Simulation summary

The band of the O-H stretch of weakly hydrogen-bonded OH bonded to Hf (one mode per cell) at the reacting site after the step O-Hf(C5H5)(NMe2)(OH)* + H2O → O-Hf(C5H5)(OH)2* + HNMe2 (earlier: HfCp(NMe2)3 binds at O-H and loses NMe2 as HNMe2, then H2O replaces the grafted group's NMe2 with OH, releasing HNMe2) on (101)-oriented alpha-cristobalite SiO2 with 4.9 Q3 Si-OH surface sites per nm² (lateral cell size 1.6 nm²) was studied in r2SCAN+rVV10 (remark: such values missed their lab check in r2SCAN+rVV10; the product may have lower forms; rough for a hydrogen-bonded group), where its Morse-corrected vibrational frequency equals 3514 1/cm.